Simulation summary

Task: estimate the r2SCAN meta-GGA result for a Zn atom (neighbours O at 1.99, 2.00 and 2.01 Å; H at 1.61 Å; nearest metal Zn at 3.05 Å; 1.61 Å from the defect) at interstitial H (charge -1; as H on metal; nearest metals Zn at 1.6 Å, Zn at 1.8 Å, Zn at 2.5 Å, In at 2.9 Å and Zn at 3.3 Å) in indium zinc oxide (amorphous, 1 In per 2 Zn) (remark: such values missed their lab check; a learned potential made the glass; usually not the lowest form at this charge; the sign means little, as η is near 1).
Answer: ⁶⁷Zn quadrupole coupling C_Q (eQV_zz/h) 10.0 MHz and asymmetry parameter η of the electric field gradient tensor 0.91

Q: What does LAK on r²SCAN geometries give for a Zn atom (bonded to 4 O; 2.39 Å from the defect) at two interstitial H from a split H2 (charge 0; as one H on metal and a hydroxyl; the metals nearest to either H are Zn at 1.6 Å, Zn at 2.4 Å, Zn at 2.5 Å, In at 2.6 Å and In at 2.7 Å) in amorphous In-Zn oxide (In:Zn = 1:5) (remark: such values missed their lab check; a learned potential made the glass; includes a lasting rearrangement of the glass)?
A: The ⁶⁷Zn quadrupole coupling C_Q (eQV_zz/h) is 17.6 MHz.

Task: estimate the LAK on r²SCAN geometries result for a Zn atom (bonded to 4 O at 1.99 to 2.14 Å) in gallium zinc oxide (amorphous, 1 Ga per 5 Zn) (defect-free, quenched sample 5) (remark: such values missed their lab check; a learned potential made the glass).
Answer: ⁶⁷Zn quadrupole coupling C_Q (eQV_zz/h) 19.9 MHz

Task: estimate the LAK on r²SCAN geometries result for a Zn atom (bonded to 4 O and 1 H; to 5 O without the defect; 2.16 Å from the defect) at an O vacancy holding two H (charge +2; as one H on metal and a hydroxyl; the missing O was bonded to 1 In and 3 Zn; nearest metals In at 1.9 Å, Zn at 2.2 Å, Zn at 2.2 Å, Zn at 2.3 Å and In at 3.3 Å) in indium zinc oxide (amorphous, 1 In per 3 Zn) (remark: such values missed their lab check; a learned potential made the glass).
Answer: ⁶⁷Zn quadrupole coupling C_Q (eQV_zz/h) -17.8 MHz

Q: What does HSE06 on r²SCAN geometries give for a Zn atom (bonded to 4 O; 3.33 Å from the defect) at an O vacancy holding one H (charge -1; as H on metal; the missing O was bonded to 1 Ga and 3 Zn; nearest metals Zn at 1.7 Å, Ga at 1.7 Å, Zn at 1.8 Å, Zn at 2.1 Å and Zn at 3.7 Å) in amorphous Ga-Zn oxide (Ga:Zn = 1:1) (remark: such values missed their lab check; a learned potential made the glass; it may ionize in a larger cell; metals trap two of the electrons)?
A: The ⁶⁷Zn quadrupole coupling C_Q (eQV_zz/h) is -22.0 MHz.

Task: estimate the r²SCAN with semicore states result for a Zn atom (bonded to 5 O at 2.03 to 2.19 Å) in a-InGaZnO (In:Ga:Zn = 2:1:3) (defect-free, quenched sample 6) (remark: such values missed their lab check; a learned potential made the glass).
Answer: ⁶⁷Zn quadrupole coupling C_Q (eQV_zz/h) 18.1 MHz

Task: estimate the r²SCAN with semicore states result for a Zn atom (bonded to 4 O at 1.89 to 2.09 Å) in amorphous Ga-Zn oxide (Ga:Zn = 1:2) (defect-free, quenched sample 5) (remark: such values missed their lab check; a learned potential made the glass).
Answer: ⁶⁷Zn quadrupole coupling C_Q (eQV_zz/h) 25.3 MHz

Q: What does HSE06 on r²SCAN geometries give for a Zn atom (bonded to 4 O; 2.73 Å from the defect) at interstitial H (charge +1; as a hydroxyl; nearest metals In at 2.6 Å, Zn at 2.7 Å, In at 2.8 Å, In at 2.8 Å and Ga at 2.9 Å) in amorphous In-Ga-Zn oxide (In:Ga:Zn = 5:1:6) (remark: such values missed their lab check; a learned potential made the glass)?
A: The ⁶⁷Zn quadrupole coupling C_Q (eQV_zz/h) is -20.6 MHz.